{"formula": "(C_O + H) near the a-SiO₂/a-InGaZnO₄ interface (model 2)", "case": "1.7 Å into the amorphous SiO2 from interface 1", "xc": "r2SCAN", "remark": "one site in one model; the passivant doesn't stay bonded at the defect; includes a wider rearrangement of the stack; not checked against measurements", "binding energy of H relative to interstitial H at 5.0 Å into the amorphous SiO₂, positive for bound, EF at the a-InGaZnO₄ VBM [eV]": 0.30}